{"formula": "Mg3Se2S", "sg": "Cmc21", "xc": "r²SCAN", "volumetric mass density [g/cm3]": 2.91, "energy relative to competing phases [meV/atom]": 10, "cohesion energy [eV per atom]": 3.72}
{"formula": "LiSO3F", "sg": "C2/m", "xc": "r²SCAN+rVV10", "volumetric mass density [g/cm3]": 2.41, "energy relative to competing phases [meV/atom]": -33, "cohesion energy [eV per atom]": 4.31}
{"formula": "GaCoTc", "sg": "I4mm", "xc": "r²SCAN", "volumetric mass density [g/cm3]": 9.87, "energy relative to competing phases [meV/atom]": 132, "cohesion energy [eV per atom]": 4.66, "DOS at E_F [per eV per atom]": 0.54}
{"formula": "HgCa2", "sg": "Pnma", "xc": "r²SCAN", "volumetric mass density [g/cm3]": 4.98, "energy relative to competing phases [meV/atom]": -11, "cohesion energy [eV per atom]": 1.99, "DOS at E_F [per eV per atom]": 0.81}